Simulation summary

α-quartz SiO2, Hg substitutional on Si, net spin 1 μB at charge +1 and 0 μB at charge 0; DD-r2SCAN (remark: it has rearranged away from the named sites; the same atoms are lower as another defect; from an extrapolated curve; such barriers missed their lab check, and real ones can be far lower); classical thermal barrier for hole capture from the 1D configuration-coordinate model, starting charge state 0: 0.33 eV